DFT results

* L12 Fe3Ge(111), 8.3-Å-thick slab: PBE density of states within about 0.2 eV of the Fermi energy 0.664 states/eV per atom, spin polarization near the Fermi level -47.80 %, highest spin moment of any atom 2.300 μ_B
* NaCl-type yttrium bismuthide: WC density of states within about 0.2 eV of the Fermi energy 0.152 states/eV per atom, average Fermi velocity 7.364 10⁵ m/s
* trigonal TiMoN2(10-10) (space group P-3m1), 7.4-Å-thick slab: PBEsol density of states within about 0.2 eV of the Fermi energy 0.579 states/eV per atom
* hexagonal close-packed lutetium(10-10), 15.2-Å-thick slab: PBE density of states within about 0.2 eV of the Fermi energy 1.716 states/eV per atom
* Ti2NbN3 (space group I4/mmm): LDA density of states within about 0.2 eV of the Fermi energy 0.416 states/eV per atom
* C54 titanium disilicide(010) (space group Fddd), 8.2-Å-thick slab: PBE density of states within about 0.2 eV of the Fermi energy 0.539 states/eV per atom
* tetragonal ordered Hf0.5Ti0.5N(110) (space group P4/mmm), 10.9-Å-thick slab: PW91 density of states within about 0.2 eV of the Fermi energy 0.399 states/eV per atom
* CaSb2 (space group Cmcm), (100) surface, 9.1 Å film: PBE density of states within about 0.2 eV of the Fermi energy 0.426 states/eV per atom